bare, unpassivated (1̄11) surface of the monoclinic polymorph of ZrO₂, surface Zr atom (bonded to 6 O, and to N of the adsorbate; 1.2 Å below the adsorbate-free surface's top heavy atom) beside reacted Ta(NtBu)(NEt2)3 (split into C12H29N3Ta (on O and Zr) and C4H10N (on Zr)), surface coverage 0.56 nm⁻²; PBEsol ΔSCF on r2SCAN+rVV10 geometries (remark: its lab check passed, but had no case like this; its calibration, in a metal, may not carry over; other products may be lower; less sure for a transition metal in a compound); core-level Zr 3d5/2 binding energy (from the vacuum level of the adsorbate-free surface, calibrated to one measured line) 185.91 eV